Calculated properties

compound	system	method	remark	core-level Si 2p3/2 binding-energy shift (relative to Si bonded to 4 C in gaseous SiMe4) [eV]
bare monoclinic HfO2(001)	Si atom (bonded to 4 C) of intact adsorbed SiMe4, coverage 0.95 per nm²	HSE06 ΔSCF on r2SCAN+rVV10 geometries	not checked against measurements; the surface is metastable, as it has a lower form	0.04